DFT results

Q: What does r²SCAN + T-matrix and Boltzmann transport give for a Br-on-C substitution in 4H-silicon carbide [P63mc, hexagonal] (4H polytype, hexagonal (h) C site, charge +3, no free-carrier scattering, 1e20 defects/cm³) (remark: this method missed its lab check on dopants that give free carriers)?
A: The ⟨τph-def⁻¹⟩ at 2 THz (mass difference only) is 0.49 ns⁻¹, the ⟨τph-def⁻¹⟩ at 3 THz (mass difference only) is 3.2 ns⁻¹, the ⟨τph-def⁻¹⟩ at 4 THz (mass difference only) is 16 ns⁻¹, the ⟨τph-def⁻¹⟩ at 6 THz (mass difference only) is 260 ns⁻¹, the ⟨τph-def⁻¹⟩ at 8 THz (mass difference only) is 110 ns⁻¹ and the ⟨τph-def⁻¹⟩ at 12 THz (mass difference only) is 66 ns⁻¹.